r2SCAN0 run on vysotskite (palladium sulfide) [P42/m, #84] finished: formation energy = -0.61 eV atom⁻¹ [experiment: formation enthalpy -18 kcal/mol (298 K)]
PBE0 run on β-AuTi3 finished: spin moment of titanium = 0.63 Bohr magnetons
revPBE run on tellurium-I finished: lattice parameter along the a axis = 4.733 Å, c = 5.916 Å [experiment: a = 4.456, c = 5.927 Å (A8, 298 K)]
DFT (r2SCAN) run on Zn3As2 [P42/nmc] finished: formation energy = -0.22 eV atom⁻¹ [experiment: formation enthalpy -136 kJ/mol]